Calculated properties

gaseous V(SiMe3)Cl3⁺, triplet, rearranged, cation of: trichloro(trimethylsilyl)vanadium; ωB97X-D3(BJ); zero-point vibrational energy: 3.176 eV
gaseous Ga(OH)(Me-amd)2⁺, doublet, cation of: bis(N,N'-dimethylacetamidinato)(hydroxo)gallium; ωB97X-D3(BJ); zero-point vibrational energy: 7.533 eV